First-principles data

With PBEsol, we obtain for FePt4Pd (P4/mmm) (spins up-up-down) a degree of spin polarisation around E_F of 0.00 %.
Calculations on ReMoTiSe6 (P3m1) with HSE06 (remark: doubtful) yield a degree of spin polarisation around E_F of 34.27 %.
Calculations on CrW2TiN4 (P-6m2) with PBEsol (remark: doubtful) yield a degree of spin polarisation around E_F of 27.18 % and a highest spin magnetic moment among all atomic sites of 0.705 Bohr magnetons.
With PBEsol, we obtain for VNi2AgS4 (P-42m) (+2% biaxial strain in the (001) plane, other dimensions held) a degree of spin polarisation around E_F of -45.89 %, a highest spin magnetic moment among all atomic sites of 0.499 Bohr magnetons, a MAE per atom (> 0 for easy axis) of 0.017 meV per atom, a magnetocrystalline anisotropy energy density (positive for an easy axis) of 0.135 MJ/m³, a local orbital moment on the most magnetic species of 0.058 Bohr magnetons and an E(ε) − E(0) of 5.539 meV per atom.
With PBEsol, we obtain for Pd2Ni6Ru (Immm) a degree of spin polarisation around E_F of -26.32 %.
Calculations on Ni8AgAu3 (P-6m2) with r²SCAN (remark: doubtful: two programs disagree under PBEsol) yield a degree of spin polarisation around E_F of -70.79 %.
With mBEEF, we obtain for CoBa2B2O6 (R-3m) (+1.2% biaxial strain in the (0001) plane) a degree of spin polarisation around E_F of -100 % and a highest spin magnetic moment among all atomic sites of 2.665 Bohr magnetons.
Calculations on Cs2KVBr6 (Fm-3m) with TM yield a degree of spin polarisation around E_F of 100 % and a highest spin magnetic moment among all atomic sites of 1.879 Bohr magnetons.
With r²SCAN, we obtain for pyrochlore V2Y2O7 (at 3 GPa) a degree of spin polarisation around E_F of 99.96 % and a highest spin magnetic moment among all atomic sites of 1.013 Bohr magnetons.
Calculations on NiPt6Fe (P4/mmm) with SCAN (remark: doubtful) yield a degree of spin polarisation around E_F of -14.41 %.
Calculations on In2Er6N (Fm-3m) (on the lattice of La6In2N) with r²SCAN yield a degree of spin polarisation around E_F of -73.62 % and a highest spin magnetic moment among all atomic sites of 2.578 Bohr magnetons.
Calculations on CeCoSi (P4/nmm) (+0.75% uniaxial strain along [001]) with PBEsol yield a degree of spin polarisation around E_F of 76.75 %, a highest spin magnetic moment among all atomic sites of 0.630 Bohr magnetons, an E(ε) − E(0) of 0.124 meV per atom and a uniaxial normal stress (compression negative) of 0.514 GPa.
With MGGAC, we obtain for WMnP2 (P63/mmc) (remark: doubtful) a degree of spin polarisation around E_F of -37.42 %.
Calculations on CrC (Fm-3m) (-1% biaxial strain in the (001) plane) with r²SCAN (remark: doubtful) yield a degree of spin polarisation around E_F of 71.21 %, a highest spin magnetic moment among all atomic sites of 2.170 Bohr magnetons, an E(ε) − E(0) of 2.279 meV per atom and an avg. in-plane stress (+ = tension) of -4.085 GPa.
Calculations on Mn6ZrGe6 (P6/mmm) (spins parallel) with PBEsol (remark: doubtful) yield a degree of spin polarisation around E_F of 16.40 %.
With PBEsol, we obtain for Nb2MnAu9 (P4/mmm) a degree of spin polarisation around E_F of -12.52 % and a highest spin magnetic moment among all atomic sites of 4.256 Bohr magnetons.
Calculations on NiCuRb2Cl6 (P-3m1) (+2% biaxial strain in the (0001) plane, other dimensions held) with r²SCAN (remark: doubtful) yield a degree of spin polarisation around E_F of -100 %.
Calculations on Sn3V2S6Se4 (P3m1) (+3% uniaxial strain along [11-20], other dimensions held) with r2SCAN+D3(BJ) yield a degree of spin polarisation around E_F of 67.41 %, a highest spin magnetic moment among all atomic sites of 1.369 Bohr magnetons, an E(ε) − E(0) of 1.528 meV per atom and a uniaxial normal stress (compression negative) of 2.477 GPa.
Calculations on FeIr8 (I4/mmm) (+3% biaxial strain in the (001) plane) with r²SCAN yield a degree of spin polarisation around E_F of 17.25 %, a highest spin magnetic moment among all atomic sites of 3.199 Bohr magnetons and an avg. in-plane stress (+ = tension) of 15.15 GPa.
With HSE06, we obtain for Mn2CaAs2 (P4/nmm) (remark: not the ground state) a degree of spin polarisation around E_F of -35.23 % and a highest spin magnetic moment among all atomic sites of 4.323 Bohr magnetons.
With vdW-DF-C09, we obtain for Cu4Ni5Co (P4/mmm) (remark: doubtful) a degree of spin polarisation around E_F of -34.47 %.
Calculations on FeCeSi (P4/nmm) (+2.25% biaxial strain in the (001) plane) with PBEsol yield a degree of spin polarisation around E_F of 35.02 %, a highest spin magnetic moment among all atomic sites of 0.227 Bohr magnetons, an E(ε) − E(0) of 13.20 meV per atom and an avg. in-plane stress (+ = tension) of 5.242 GPa.
Calculations on IrRbCsCl4Br2 (I-4m2) (+3.6% biaxial strain in the (001) plane) with GAM yield a degree of spin polarisation around E_F of -90.67 %, a highest spin magnetic moment among all atomic sites of 0.596 Bohr magnetons, an E(ε) − E(0) of 2.606 meV per atom and an avg. in-plane stress (+ = tension) of 0.476 GPa.
With BLYP, we obtain for Ba2RhZnSe6 (Fm-3m) a degree of spin polarisation around E_F of -16.84 % and a highest spin magnetic moment among all atomic sites of 0.487 Bohr magnetons.
With rev-vdW-DF2, we obtain for V3S2Se4 (P3m1) (on the lattice of Mo3S2Se4) (remark: doubtful) a degree of spin polarisation around E_F of -18.52 %.
Calculations on FeMgF6 (R-3) with BLYP yield a degree of spin polarisation around E_F of -13.67 % and a highest spin magnetic moment among all atomic sites of 2.568 Bohr magnetons.
Calculations on Zn2CoFe5 (Pbam) with r²SCAN (remark: doubtful: two programs disagree under PBEsol) yield a degree of spin polarisation around E_F of -58.49 %.
With LDA, we obtain for VNaCs2I6 (P-3m1) (+1.5% shear strain between [1-100] and [0001]) a degree of spin polarisation around E_F of 100 % and a highest spin magnetic moment among all atomic sites of 1.876 Bohr magnetons.
With PBEsol, we obtain for Fe3Cr5Mn3Si5 (R3m) (-1.5% biaxial strain in the (0001) plane) (remark: doubtful) a degree of spin polarisation around E_F of 39.61 %, a highest spin magnetic moment among all atomic sites of 1.925 Bohr magnetons, an E(ε) − E(0) of 6.497 meV per atom and an avg. in-plane stress (+ = tension) of -6.218 GPa.
With BEEF-vdW, we obtain for Fe2CrS4 (Cm) (remark: doubtful: the result may owe much to the strain of another method's geometry) a degree of spin polarisation around E_F of -47.00 % and a highest spin magnetic moment among all atomic sites of 2.785 Bohr magnetons.
Calculations on HfVSe3Te (Pm) with r2SCAN+D3(BJ) (remark: doubtful) yield a degree of spin polarisation around E_F of 63.05 %.
With r²SCAN, we obtain for V2OF5 (C2) (-2.4% biaxial strain in the (001) plane) a degree of spin polarisation around E_F of 100 %, a highest spin magnetic moment among all atomic sites of 1.532 Bohr magnetons and an avg. in-plane stress (+ = tension) of -0.981 GPa.